α-molybdenum trioxide, oxygen vacancy, Wyckoff position 4c at (0.23, 0.25, 0.03) / HSE06 (remark: further charges may be stable) / emission FWHM at 300 K for hole capture in charge state +1 0.54 eV
Al7GaO12 (R-3), nitrogen replacing oxygen, on the 18f position with (x, y, z) = (0.0, 0.16, 0.25) / r2SCAN with HSE06 band edges / PL FWHM (300 K, electron capture, initial charge 0) 0.80 eV